First-principles data

[RPBE on r2SCAN geometries] rearranged form of bare monoclinic HfO2(001), recoil ejection of O from the surface, kick along the outward normal to the O atom, which has 3 O-Hf bonds to the surface and lies 1.59 Å below the highest atom, 1.06 nm² cell at 0 K (remark: not checked against measurements): unrelaxed binding energy of O (cost of removal as a neutral atom, all atoms fixed) = 9.08 eV
[PBEsol on r2SCAN geometries] H-terminated Si(110) (initially one H per surface Si) with 0.8 H atoms per nm² replaced by F, recoil ejection of F from the surface, momentum imparted along the outward normal to the topmost atom, F, held to the surface by 1 F-Si bond, 1.25 nm² surface cell at 0 K (remark: the same calculation in r2SCAN missed its lab check on differences between elements' cohesive energies): unrelaxed binding energy of F (cost of removal as a neutral atom, all atoms fixed) = 6.17 eV